First-principles data

Task: estimate the WC result for Mn3CuO4 (Fmmm, no. 69) (remark: doubtful: it includes the strain energy of another functional's geometry).
Answer: formation energy -1.29 eV atom⁻¹